Simulation summary

Pb4SnSe3Te2 in I4mm, +2% biaxial strain parallel to (001) by GGA-PBEsol -> energy relative to the unstrained cell 9.468 meV/atom, mean in-plane stress, positive in tension 2.409 GPa
CaCdNb4O12 in C2/m, uniaxial strain ε = -1.5% along [010] by PET-OMAD-S (machine-learned potential) -> energy relative to the unstrained cell 1.561 meV/atom, uniaxial stress, positive in tension -2.539 GPa
Bi4Se3Te3 in R3m, uniaxial strain ε = +0.8% along [11-20] by r2SCAN+D3(BJ) -> energy relative to the unstrained cell 0.368 meV/atom, uniaxial stress, positive in tension 0.480 GPa
In4Te2SeS in R3m, +1.5% biaxial strain parallel to (0001) by vdW-DF3-opt1 -> energy relative to the unstrained cell 2.441 meV/atom, mean in-plane stress, positive in tension 0.873 GPa
Ta5Ru in C2/m, under biaxial strain of -1.5% in the (001) plane, other dimensions fixed by MACE-MPA-0 (machine-learned potential) -> energy relative to the unstrained cell 15.04 meV/atom, mean in-plane stress, positive in tension -9.680 GPa
Pb5SSe4 in C2/m, under biaxial strain of +2% in the (001) plane, other dimensions fixed by GGA-PBEsol -> energy relative to the unstrained cell 8.827 meV/atom, mean in-plane stress, positive in tension 2.457 GPa
Ba2ZrS2Te2 in I4/mmm, uniaxial ε_[001] = +3%, ε⊥ = 0 by SevenNet-0 (machine-learned potential) -> energy relative to the unstrained cell 3.635 meV/atom, uniaxial stress, positive in tension 1.089 GPa
LiMgLa2Ru2Si4 in C222, under biaxial strain of +3% in the (001) plane, other dimensions fixed by SevenNet-l3i5 (machine-learned potential) -> energy relative to the unstrained cell 21.07 meV/atom, mean in-plane stress, positive in tension 5.742 GPa
WMoAs2Br2 in P3m1, +2% biaxial strain parallel to (0001) by PET-MAD-S 1.6+D3(BJ) (machine-learned potential) -> energy relative to the unstrained cell 9.402 meV/atom, mean in-plane stress, positive in tension 3.575 GPa
Zr3NiO in Cmcm, -3% biaxial strain in the (001) plane by PET-MAD-S 1.6 (machine-learned potential) -> energy relative to the unstrained cell 25.04 meV/atom, mean in-plane stress, positive in tension -8.625 GPa
wurtzite InAs in P63mc, +3% uniaxial strain along [0001] by rMS-RPBEl -> energy relative to the unstrained cell 7.694 meV/atom, uniaxial stress, positive in tension 2.731 GPa
corundum-type indium(III) oxide in R-3c, applied [0001]–[1-100] shear of +0.75% by GGA-PBEsol -> energy relative to the unstrained cell 0.138 meV/atom, shear stress 0.457 GPa